Simulation summary

Task: estimate the a learned potential, on slabs that it relaxed and DFT didn't result for trigonal In2Hf7N8 [No. 164].
Answer: mean surface energy of the equilibrium shape, from slabs that a learned potential relaxed and DFT didn't 0.88 J/m², share of the equilibrium shape on its main form of face, from slabs that a learned potential relaxed and DFT didn't 70 %, flatness of the equilibrium shape, from slabs that a learned potential relaxed and DFT didn't 4.57, elongation of the equilibrium shape, from slabs that a learned potential relaxed and DFT didn't 1 and sphericity of the equilibrium shape, from slabs that a learned potential relaxed and DFT didn't 0.62

Q: What does a learned potential, on slabs that it relaxed and DFT didn't give for hexagonal CaNi4B [No. 191] (face: (0 0 1))?
A: The mean surface energy of the equilibrium shape, from slabs that a learned potential relaxed and DFT didn't is 1.99 J/m², the share of the equilibrium shape on its main form of face, from slabs that a learned potential relaxed and DFT didn't is 37 %, the flatness of the equilibrium shape, from slabs that a learned potential relaxed and DFT didn't is 1, the elongation of the equilibrium shape, from slabs that a learned potential relaxed and DFT didn't is 1, the sphericity of the equilibrium shape, from slabs that a learned potential relaxed and DFT didn't is 0.97 and the share of the equilibrium shape on {001}, from slabs that a learned potential relaxed and DFT didn't is 10 %.

Task: estimate the a learned potential, on slabs that it relaxed and DFT didn't result for Cs2Ir3Sb3 [P63/mcm] (face: (0 0 1)).
Answer: mean surface energy of the equilibrium shape, from slabs that a learned potential relaxed and DFT didn't 0.52 J/m², share of the equilibrium shape on its main form of face, from slabs that a learned potential relaxed and DFT didn't 59 %, flatness of the equilibrium shape, from slabs that a learned potential relaxed and DFT didn't 2.74, elongation of the equilibrium shape, from slabs that a learned potential relaxed and DFT didn't 1, sphericity of the equilibrium shape, from slabs that a learned potential relaxed and DFT didn't 0.75 and share of the equilibrium shape on {001}, from slabs that a learned potential relaxed and DFT didn't 59 %

Task: estimate the a learned potential, on slabs that it relaxed and DFT didn't result for tetragonal Cu7NiO8 [No. 123] (face: (0 0 1)).
Answer: mean surface energy of the equilibrium shape, from slabs that a learned potential relaxed and DFT didn't 0.63 J/m², share of the equilibrium shape on its main form of face, from slabs that a learned potential relaxed and DFT didn't 50 %, flatness of the equilibrium shape, from slabs that a learned potential relaxed and DFT didn't 2.66, elongation of the equilibrium shape, from slabs that a learned potential relaxed and DFT didn't 1, sphericity of the equilibrium shape, from slabs that a learned potential relaxed and DFT didn't 0.77 and share of the equilibrium shape on {001}, from slabs that a learned potential relaxed and DFT didn't 50 %

Q: What does a learned potential, on slabs that it relaxed and DFT didn't give for orthorhombic LaTi3Bi4 [No. 69]?
A: The mean surface energy of the equilibrium shape, from slabs that a learned potential relaxed and DFT didn't is 0.87 J/m², the share of the equilibrium shape on its main form of face, from slabs that a learned potential relaxed and DFT didn't is 41 %, the flatness of the equilibrium shape, from slabs that a learned potential relaxed and DFT didn't is 1.72, the elongation of the equilibrium shape, from slabs that a learned potential relaxed and DFT didn't is 1.03 and the sphericity of the equilibrium shape, from slabs that a learned potential relaxed and DFT didn't is 0.88.

Q: What does a learned potential, on slabs that it relaxed and DFT didn't give for tetragonal Hf2CuBi2 [No. 139]?
A: The mean surface energy of the equilibrium shape, from slabs that a learned potential relaxed and DFT didn't is 0.44 J/m², the share of the equilibrium shape on its main form of face, from slabs that a learned potential relaxed and DFT didn't is 59 %, the flatness of the equilibrium shape, from slabs that a learned potential relaxed and DFT didn't is 3.24, the elongation of the equilibrium shape, from slabs that a learned potential relaxed and DFT didn't is 1 and the sphericity of the equilibrium shape, from slabs that a learned potential relaxed and DFT didn't is 0.73.

Task: estimate the a learned potential, on slabs that it relaxed and DFT didn't result for Laves phase CsBi2.
Answer: mean surface energy of the equilibrium shape, from slabs that a learned potential relaxed and DFT didn't 0.30 J/m², share of the equilibrium shape on its main form of face, from slabs that a learned potential relaxed and DFT didn't 47 %, flatness of the equilibrium shape, from slabs that a learned potential relaxed and DFT didn't 1, elongation of the equilibrium shape, from slabs that a learned potential relaxed and DFT didn't 1 and sphericity of the equilibrium shape, from slabs that a learned potential relaxed and DFT didn't 0.98

Q: What does a learned potential, on slabs that it relaxed and DFT didn't give for tetragonal Cu2MgSiSe4 [No. 121]?
A: The mean surface energy of the equilibrium shape, from slabs that a learned potential relaxed and DFT didn't is 0.57 J/m², the share of the equilibrium shape on its main form of face, from slabs that a learned potential relaxed and DFT didn't is 39 %, the flatness of the equilibrium shape, from slabs that a learned potential relaxed and DFT didn't is 1.49, the elongation of the equilibrium shape, from slabs that a learned potential relaxed and DFT didn't is 1 and the sphericity of the equilibrium shape, from slabs that a learned potential relaxed and DFT didn't is 0.92.